Computed values

Formula; Case; Method; Remark; ⁷¹Ga quadrupole coupling constant (C_Q) [MHz]
a-InGaZnO4 model prepared by cooling at 3 K/ps; "Ga atom (bonded to 4 O; 3.58 Å from the defect) at interstitial H (charge -1; as H on metal; nearest metals In at 1.9 Å, Zn at 1.9 Å, Zn at 2.5 Å, In at 3.2 Å and In at 3.3 Å)"; HSE06 on r²SCAN geometries; "such values missed their lab check; a learned potential made the glass; usually not the lowest form at this charge; includes a lasting rearrangement of the glass"; -21.8